We ran r2SCAN meta-GGA on P replacing Si complexed with P replacing Si in beta-Si$_3$N$_4$ (P6$_3$/m) (net spin 1 μB at charge +1 and 0 μB at charge 0, in a metastable form at charge +1) (remark: it has rearranged away from the named sites; one charge is never the lowest (negative U); such energies were too low in their lab check) and found that its vertical PL energy, conduction band electron captured by the defect at q = +1 is 2.36 eV and its vertical photoionisation energy for hole release from charge state +1 is 2.63 eV. When an ordered monolayer of the phosphonic acid C11H25O3P (R-PO(OH)2 → RPO3H* + ½ H2, R = undecyl) on bare Rh(111) is calculated with r²SCAN+rVV10 on rev-vdW-DF2 geometries (remark: this kind of calculation missed its lab check), the most stable coverage by energy per molecule (among 3.22, 4.02 and 4.6) is 4.60 molecules/nm². We ran RPBE on r²SCAN+rVV10 geometries on isolated Y atom on free-standing monolayer 1H-MoS$_2$ with one Nb-for-Mo substitution (remark: not checked against measurements; assumes that the spin changes freely) and found that its E$_b$ for penetration through the sheet, from the landing site is 6.03 eV. We ran r2SCAN meta-GGA on diffusion of interstitial Ar in Ir (Fm$\bar{3}$m) (at the highest saddle for diffusion in three dimensions, Ar next to 4 Ir, host Ir displaced off the lattice sites) and found that its minimum Ar-Ir distance is 2.14 angstrom and its Ar offset from the closest perfect-lattice Ir position (a vacancy) is 1.07 angstrom. We ran LAK on r²SCAN geometries on α-Ga$_2$O$_3$ (R-3c) doped with In on 3.12% of the Ga sites (1.3×10²¹ cm⁻³) (periodic array of neutral dopants, at the undoped r2SCAN lattice, no spin-orbit coupling) (remark: the same calculation in HSE06 missed its lab check) and found that its theoretical doped-minus-undoped band gap difference using the host-like band edges is 0.012 eV. We ran HSE06 on r²SCAN geometries on an O atom (bonded to 2 In and 2 Ga; 3.20 Å from the defect) at interstitial H (charge +1; as a hydroxyl; nearest metals Ga at 2.5 Å, Ga at 2.6 Å, In at 2.8 Å, Ga at 2.8 Å and Ga at 2.8 Å) in amorphous In-Ga mixed oxide with a molar In-to-Ga ratio of 1:5 (remark: such values missed their lab check; a learned potential made the glass; includes a lasting rearrangement of the glass) and found that its C_Q(¹⁷O) is 2.00 MHz. When C on O's site in bixbyite In2O3 (Ia-3) (charge +3, spin 1/2, about C1 symmetry, nucleus: In with 5 O at 2.09 to 2.14 Å, 3.64 Å from the atom with the most spin) is calculated with r²SCAN on HSE06 geometries (remark: this charge is never the stable one), the C$_Q$(¹¹⁵In) is 212 MHz and the site spin magnetisation (Voronoi-cell integration) is 0.004 electrons. When a substrate-free film of 7 cation layers cut parallel to (0001) from a wurtzite-type AlN crystal (P63mc) (2×2 cell, with 3 × (OH⁻ added on the positive face and H⁺ added on the negative face), doped with 1 Sc for Al per 33 Å² cell, dopants in the outermost cation layer at the polarization's positive face) is calculated with r²SCAN on r²SCAN+rVV10 geometries (remark: the same calculation in r2SCAN+rVV10 missed its lab check; includes a lasting rearrangement of the host), the segregation energy from the film center, negative if favorable is -2.010 eV per Sc.